Calculated properties

optB86b-vdW on r2SCAN geometries gives dissolved Ni in TaN (space group P-62m) (rich limits set by the pure elements or spontaneous vacancies, ignoring other compounds) (remark: not checked against measurements; may not be converged with the cell's size; this route is in doubt) an activation energy for interstitial diffusion at equilibrium under Ta-rich conditions, referenced to the most stable site of 3.84 eV and an activation energy for interstitial diffusion at equilibrium under N-rich conditions, referenced to the most stable site of 6.52 eV.

r2SCAN gives Sn impurity in hafnium monocarbide (space group Fm-3m) (chemical potentials bounded by the elemental phases or spontaneous vacancy formation, competing compounds not considered) (remark: not checked against measurements) an activation energy for interstitial diffusion at equilibrium under Hf-rich conditions, referenced to the most stable site of 8.41 eV and an activation energy for interstitial diffusion at equilibrium under C-rich conditions, referenced to the most stable site of 9.85 eV.

optB86b-vdW on r2SCAN geometries predicts that V impurity in zirconium disilicide (space group Cmcm) (chemical potentials bounded by the elemental phases or spontaneous vacancy formation, competing compounds not considered) (remark: not checked against measurements) has an activation energy for interstitial diffusion at equilibrium under Zr-rich conditions, referenced to the most stable site of 3.74 eV and an activation energy for interstitial diffusion at equilibrium under Si-rich conditions, referenced to the most stable site of 4.06 eV.